First-principles data

compound & space group & system & theory & remark & result \\
\hline
Na2Ni2B12O21 & C2/c & neutral oxygen monovacancy & DFT (r2SCAN) & - & M_tot(with vacancy) − M_tot(pristine) 0.00 μ_B \\
CaNi2Cu3 & P6/mmm & - & DFT (r2SCAN) & - & density 6.88 g/cm^3; formation energy ΔE_cp relative to the most competing phases 25 meV atom⁻¹; cohesive energy per atom 3.92 eV/atom; density of states at the Fermi level 0.45 per eV per atom \\
In2SbSe & P4/mmm & - & DFT (r2SCAN) & - & heat of formation -0.36 eV/atom \\
neodymium chromate(V) & I41/amd & - & hybrid DFT (HSE06) & 4f levels left out & theoretical band gap 1.91 eV \\
Sm2MgSe4 & Fd-3m & (100) surface & r2SCAN+rVV10 & 4f levels left out & E_vac − E_VBM 5.67 eV \\
V(SH)S & P21/m & - & DFT (r2SCAN) & - & atomic volume 17.2 A^3/atom \\
MoZn5 & Cmmm & - & DFT (r2SCAN) & - & density 8.33 g/cm^3; formation energy ΔE_cp relative to the most competing phases 54 meV atom⁻¹; cohesive energy per atom 2.16 eV/atom; density of states at the Fermi level 0.36 per eV per atom \\
Zn12Ge5O20(CO4) & P1 & - & r2SCANh & - & theoretical minimum vertical gap between the valence and conduction bands 3.59 eV; theoretical fundamental gap including spin–orbit effects 3.59 eV; density 4.80 g/cm^3; formation energy ΔE_cp relative to the most competing phases 51 meV atom⁻¹ \\
Ba12Sr4Ti15SiO48 & Cm & - & r2SCANh & - & theoretical fundamental gap including spin–orbit effects 3.14 eV; density 5.80 g/cm^3; formation energy ΔE_cp relative to the most competing phases 29 meV atom⁻¹ \\
thallium(I) orthovanadate & Imm2 & - & r2SCAN+rVV10 & - & theoretical band gap 2.59 eV \\
MnFe3Al4 & I4/mmm & - & DFT (r2SCAN) & - & density 5.35 g/cm^3; formation energy ΔE_cp relative to the most competing phases 61 meV atom⁻¹; cohesive energy per atom 4.15 eV/atom; density of states at the Fermi level 0.45 per eV per atom \\
Mn2Fe21B6(111) slab & Fm-3m & - & DFT (r2SCAN) & - & DFT-r2SCAN adsorption energy of atomic hydrogen -0.719 eV \\